Computed values

zinc-blende Ge0.5Si0.5, substitutional vanadium impurity at the Ge site, ordered structure, charge state -1, 2 unpaired electrons, free-carrier scattering neglected, defect concentration 1 × 10²⁰ cm⁻³ by HSE06 (partly with r2SCAN force constants) + T-matrix and Boltzmann transport (remark: the same calculation in r2SCAN missed its lab check on dopants that give free carriers; leaves out scattering by the defect's spin or reorientation; from a small supercell, whose images affect the defect strongly; the real, disordered material conducts heat much less well) → mean phonon-defect scattering rate from the force-constant change alone (0.5 THz) 0.034 ns⁻¹, mean phonon-defect scattering rate from the force-constant change alone (1 THz) 0.57 ns⁻¹, mean phonon-defect scattering rate from the force-constant change alone (1.5 THz) 3.5 ns⁻¹, mean phonon-defect scattering rate from the force-constant change alone (2 THz) 17 ns⁻¹, mean phonon-defect scattering rate from the force-constant change alone (3 THz) 130 ns⁻¹, mean phonon-defect scattering rate from the force-constant change alone (4 THz) 63 ns⁻¹
tetragonal rutile SnO2, substitutional Y impurity at the Sn site, -1 charge state, 1 × 10²⁰ defects per cm³, excluding phonon scattering by free carriers by PBEsol (partly with r2SCAN force constants) + T-matrix and Boltzmann transport (remark: the same calculation in r2SCAN missed its lab check on dopants that give free carriers; the defect's scattering is probably a little low) → mean phonon-defect scattering rate from the force-constant change alone (1.5 THz) 1.2 ns⁻¹, mean phonon-defect scattering rate from the force-constant change alone (2 THz) 69 ns⁻¹, mean phonon-defect scattering rate from the force-constant change alone (3 THz) 36 ns⁻¹, mean phonon-defect scattering rate from the force-constant change alone (4 THz) 29 ns⁻¹, mean phonon-defect scattering rate from the force-constant change alone (6 THz) 66 ns⁻¹, mean phonon-defect scattering rate from the force-constant change alone (8 THz) 35 ns⁻¹
diamond cubic Si (Fd-3m, cubic), Na in an interstitial position, +1 charge state, 1 × 10²⁰ defects per cm³, excluding phonon scattering by free carriers by PBEsol (partly with r2SCAN force constants) + T-matrix and Boltzmann transport (remark: the same calculation in r2SCAN missed its lab check on dopants that give free carriers) → mean phonon-defect scattering rate from the force-constant change alone (1 THz) 0.026 ns⁻¹, mean phonon-defect scattering rate from the force-constant change alone (1.5 THz) 0.15 ns⁻¹, mean phonon-defect scattering rate from the force-constant change alone (2 THz) 0.54 ns⁻¹, mean phonon-defect scattering rate from the force-constant change alone (3 THz) 12 ns⁻¹, mean phonon-defect scattering rate from the force-constant change alone (4 THz) 56 ns⁻¹, mean phonon-defect scattering rate from the force-constant change alone (6 THz) 140 ns⁻¹
3C-SiC (F-43m, cubic), substitutional Cd impurity at the C site, +4 charge state, 1 × 10²⁰ defects per cm³, excluding phonon scattering by free carriers by r2SCAN + T-matrix and Boltzmann transport (remark: this method missed its lab check on dopants that give free carriers; the defect's scattering is probably a little low) → mean phonon-defect scattering rate from the force-constant change alone (2 THz) 1.0 ns⁻¹, mean phonon-defect scattering rate from the force-constant change alone (3 THz) 320 ns⁻¹, mean phonon-defect scattering rate from the force-constant change alone (4 THz) 21 ns⁻¹, mean phonon-defect scattering rate from the force-constant change alone (6 THz) 33 ns⁻¹, mean phonon-defect scattering rate from the force-constant change alone (8 THz) 140 ns⁻¹, mean phonon-defect scattering rate from the force-constant change alone (12 THz) 150 ns⁻¹
α-Al2O3 (R-3c, rhombohedral), Ni in an interstitial position, charge state +2, 2 unpaired electrons, free-carrier scattering neglected, defect concentration 1 × 10²⁰ cm⁻³ by PBEsol (partly with r2SCAN force constants) + T-matrix and Boltzmann transport (remark: the same calculation in r2SCAN missed its lab check on dopants that give free carriers; the defect's scattering is probably a little low; leaves out scattering by the defect's spin or reorientation) → mean phonon-defect scattering rate from the force-constant change alone (2 THz) 0.93 ns⁻¹, mean phonon-defect scattering rate from the force-constant change alone (3 THz) 4.7 ns⁻¹, mean phonon-defect scattering rate from the force-constant change alone (4 THz) 15 ns⁻¹, mean phonon-defect scattering rate from the force-constant change alone (6 THz) 110 ns⁻¹, mean phonon-defect scattering rate from the force-constant change alone (8 THz) 170 ns⁻¹, mean phonon-defect scattering rate from the force-constant change alone (12 THz) 190 ns⁻¹
beta-Ga2O3 (C2/m, monoclinic), substitutional Cu impurity at the Ga site, uncharged, at the octahedral gallium position, 2 unpaired e⁻, 1×10²⁰ defects per cm³ by HSE06 (partly with r2SCAN force constants) + T-matrix and Boltzmann transport (remark: the same calculation in r2SCAN missed its lab check; leaves out scattering by the defect's spin or reorientation; the longest shear waves are probably too slow) → mean phonon-defect scattering rate from the force-constant change alone (1 THz) 0.055 ns⁻¹
zinc-blende BP (F-43m), Ta on B's site, neutral, 2 unpaired electrons, 1e20 defects/cm³ by PBEsol (partly with r2SCAN force constants) + T-matrix and Boltzmann transport (remark: the same calculation in r2SCAN missed its lab check; leaves out scattering by the defect's spin or reorientation; from a small supercell, whose images affect the defect strongly) → mean phonon-defect scattering rate from the force-constant change alone (1.5 THz) 0.27 ns⁻¹, mean phonon-defect scattering rate from the force-constant change alone (2 THz) 0.90 ns⁻¹, mean phonon-defect scattering rate from the force-constant change alone (3 THz) 5.6 ns⁻¹, mean phonon-defect scattering rate from the force-constant change alone (4 THz) 34 ns⁻¹, mean phonon-defect scattering rate from the force-constant change alone (6 THz) 220 ns⁻¹, mean phonon-defect scattering rate from the force-constant change alone (8 THz) 180 ns⁻¹
BN (F-43m), Ge on B's site, charge +1, no free-carrier scattering, 1e20 defects/cm³ by HSE06 (partly with r2SCAN force constants) + T-matrix and Boltzmann transport (remark: the same calculation in r2SCAN missed its lab check on dopants that give free carriers; the defect's scattering is probably a little low; from a small supercell, whose images affect the defect strongly) → mean phonon-defect scattering rate from the force-constant change alone (3 THz) 0.031 ns⁻¹, mean phonon-defect scattering rate from the force-constant change alone (4 THz) 0.10 ns⁻¹, mean phonon-defect scattering rate from the force-constant change alone (6 THz) 0.62 ns⁻¹, mean phonon-defect scattering rate from the force-constant change alone (8 THz) 2.5 ns⁻¹, mean phonon-defect scattering rate from the force-constant change alone (12 THz) 25 ns⁻¹, mean phonon-defect scattering rate from the force-constant change alone (16 THz) 80 ns⁻¹
wurtzite AlN (P63mc), Ru on Al's site, charge +1, no free-carrier scattering, 1e20 defects/cm³ by HSE06 (partly with r2SCAN force constants) + T-matrix and Boltzmann transport (remark: the same calculation in r2SCAN missed its lab check on dopants that give free carriers; the defect's scattering is probably a little low; from a small supercell, whose images affect the defect strongly) → mean phonon-defect scattering rate from the force-constant change alone (2 THz) 0.49 ns⁻¹, mean phonon-defect scattering rate from the force-constant change alone (3 THz) 4.0 ns⁻¹, mean phonon-defect scattering rate from the force-constant change alone (4 THz) 39 ns⁻¹, mean phonon-defect scattering rate from the force-constant change alone (6 THz) 58 ns⁻¹, mean phonon-defect scattering rate from the force-constant change alone (8 THz) 70 ns⁻¹, mean phonon-defect scattering rate from the force-constant change alone (12 THz) 44 ns⁻¹
zinc-blende InAs (F-43m), P on As's site, neutral, 1e20 defects/cm³ by HSE06 (partly with r2SCAN force constants) + T-matrix and Boltzmann transport (remark: the same calculation in r2SCAN missed its lab check) → mean phonon-defect scattering rate from the force-constant change alone (0.5 THz) 0.0013 ns⁻¹, mean phonon-defect scattering rate from the force-constant change alone (1 THz) 0.040 ns⁻¹, mean phonon-defect scattering rate from the force-constant change alone (1.5 THz) 1.0 ns⁻¹, mean phonon-defect scattering rate from the force-constant change alone (2 THz) 5.5 ns⁻¹
periclase (MgO), P in an interstitial position, +3 charge state, 1 × 10²⁰ defects per cm³, excluding phonon scattering by free carriers by PBEsol (partly with r2SCAN force constants) + T-matrix and Boltzmann transport (remark: the same calculation in r2SCAN missed its lab check on dopants that give free carriers; the defect's scattering is probably a little low) → mean phonon-defect scattering rate from the force-constant change alone (2 THz) 20 ns⁻¹, mean phonon-defect scattering rate from the force-constant change alone (3 THz) 110 ns⁻¹, mean phonon-defect scattering rate from the force-constant change alone (4 THz) 250 ns⁻¹, mean phonon-defect scattering rate from the force-constant change alone (6 THz) 360 ns⁻¹, mean phonon-defect scattering rate from the force-constant change alone (8 THz) 300 ns⁻¹, mean phonon-defect scattering rate from the force-constant change alone (12 THz) 350 ns⁻¹
baddeleyite (ZrO2), substitutional Sn impurity at the Zr site, electrically neutral, 1x10^20 defects/cc by PBEsol (partly with r2SCAN force constants) + T-matrix and Boltzmann transport (remark: the same calculation in r2SCAN missed its lab check; the host's anharmonic force constants fit less well than usual) → mean phonon-defect scattering rate from the force-constant change alone (1.5 THz) 0.88 ns⁻¹, mean phonon-defect scattering rate from the force-constant change alone (2 THz) 3.0 ns⁻¹, mean phonon-defect scattering rate from the force-constant change alone (3 THz) 23 ns⁻¹, mean phonon-defect scattering rate from the force-constant change alone (4 THz) 22 ns⁻¹, mean phonon-defect scattering rate from the force-constant change alone (6 THz) 15 ns⁻¹, mean phonon-defect scattering rate from the force-constant change alone (8 THz) 30 ns⁻¹
c-In2O3, Li in an interstitial position, +1 charge state, 1 × 10²⁰ defects per cm³, excluding phonon scattering by free carriers by PBEsol (partly with r2SCAN force constants) + T-matrix and Boltzmann transport (remark: the same calculation in r2SCAN missed its lab check on dopants that give free carriers; the defect's scattering is probably a little low) → mean phonon-defect scattering rate from the force-constant change alone (0.5 THz) 0.0098 ns⁻¹, mean phonon-defect scattering rate from the force-constant change alone (1 THz) 0.17 ns⁻¹, mean phonon-defect scattering rate from the force-constant change alone (1.5 THz) 1.0 ns⁻¹, mean phonon-defect scattering rate from the force-constant change alone (2 THz) 4.0 ns⁻¹, mean phonon-defect scattering rate from the force-constant change alone (3 THz) 47 ns⁻¹, mean phonon-defect scattering rate from the force-constant change alone (4 THz) 46 ns⁻¹
cubic diamond (C), Ca substitutional, q = -1, S = 1/2, n_def = 1 × 10²⁰ cm⁻³, no scattering by free electrons or holes by r2SCAN + T-matrix and Boltzmann transport (remark: this method missed its lab check on dopants that give free carriers; leaves out scattering by the defect's spin or reorientation) → mean phonon-defect scattering rate from the force-constant change alone (4 THz) 2.5 ns⁻¹, mean phonon-defect scattering rate from the force-constant change alone (6 THz) 290 ns⁻¹, mean phonon-defect scattering rate from the force-constant change alone (8 THz) 200 ns⁻¹, mean phonon-defect scattering rate from the force-constant change alone (12 THz) 180 ns⁻¹, mean phonon-defect scattering rate from the force-constant change alone (16 THz) 160 ns⁻¹, mean phonon-defect scattering rate from the force-constant change alone (24 THz) 130 ns⁻¹
beta-Si3N4 (P63/m), O on N's site, 2c (on the threefold axis) N site, charge -1, no free-carrier scattering, 1e20 defects/cm³ by PBEsol (partly with r2SCAN force constants) + T-matrix and Boltzmann transport (remark: the same calculation in r2SCAN missed its lab check on dopants that give free carriers; the defect's scattering is probably a little low; this method makes the pure crystal's conductivity far too high) → mean phonon-defect scattering rate from the force-constant change alone (2 THz) 0.63 ns⁻¹, mean phonon-defect scattering rate from the force-constant change alone (3 THz) 6.7 ns⁻¹, mean phonon-defect scattering rate from the force-constant change alone (4 THz) 8.9 ns⁻¹, mean phonon-defect scattering rate from the force-constant change alone (6 THz) 140 ns⁻¹, mean phonon-defect scattering rate from the force-constant change alone (8 THz) 130 ns⁻¹, mean phonon-defect scattering rate from the force-constant change alone (12 THz) 130 ns⁻¹
wurtzite GaN, substitutional As impurity at the Ga site, electrically neutral, 1x10^20 defects/cc by HSE06 (partly with r2SCAN force constants) + T-matrix and Boltzmann transport (remark: the same calculation in r2SCAN missed its lab check) → mean phonon-defect scattering rate from the force-constant change alone (1 THz) 0.13 ns⁻¹, mean phonon-defect scattering rate from the force-constant change alone (1.5 THz) 0.82 ns⁻¹, mean phonon-defect scattering rate from the force-constant change alone (2 THz) 3.7 ns⁻¹, mean phonon-defect scattering rate from the force-constant change alone (3 THz) 60 ns⁻¹, mean phonon-defect scattering rate from the force-constant change alone (4 THz) 73 ns⁻¹, mean phonon-defect scattering rate from the force-constant change alone (6 THz) 53 ns⁻¹